HfNi4Pt (space group F-43m), neutral nickel vacancy, 24-atom simulation cell by r2SCAN => electronic DOS in a window of about ±0.4 eV centered on the Fermi energy 1.057 states/eV per atom
Al2Mo3Ti3 (space group R32), lead at the molybdenum position, 1-in-12 replacement by HSE12s => electronic DOS in a window of about ±0.4 eV centered on the Fermi energy 0.690 states/eV per atom
InPdPtY(110) slab (space group F-43m), 11.8 Å thick film by rVV10 => calculated E_g 0.0 eV
Ga3Al2SbN3As3 (space group P31m), (10-10) surface, 10.3 Å film by HSEsol => electron affinity χ 3.9 eV
AuGa6Y (space group P4/mmm), neutral interstitial carbon, 32-atom supercell, referenced to the pure elements by r2SCAN => ΔE_f 5.5 eV
CdI4Zn (space group P-4m2), tellurium at the iodine position (next to 2 Cd), 1-in-16 replacement by MACE-MPA-0+D3(BJ) (machine-learned potential) => energy of substitution 1.7 eV
InIrO4(001) slab (space group P21/c), 13.1 Å thick film by r²SCAN+SOC => electron affinity χ 5.8 eV
AuNiSb (space group F-43m), neutral B interstitial, 24-atom cell by PBEsol+DMFT => largest lasting magnetic moment of any d shell in the paramagnetic regime 0.064 μB, largest unscreened (instantaneous) d-shell local moment 0.964 μB
MgPd5Zn2 (space group I4/mmm), neutral palladium vacancy (13-fold site), 32-atom simulation cell by r2SCAN => average outward movement of the atoms coordinating the defect site -0.038 angstrom, largest displacement magnitude among host-lattice atoms 0.097 angstrom
EuMoO4 (space group C2/c) by TASK => maximum site-projected spin moment 6.364 μB
MgO3V (space group Cmcm), nickel at the vanadium position, 16.7% Ni doping by HSE06 => calculated HOMO-LUMO gap 0.269 eV, total magnetic moment per cell 7 μB, maximum site-projected spin moment 1.886 μB
Al2Sc3Zn9 (space group C2/m), neutral zinc on the aluminum site, 28-atom supercell, referenced to the pure elements by HSE06 (remark: doubtful: it includes the strain energy of another functional's geometry) => ΔE_f 0.1 eV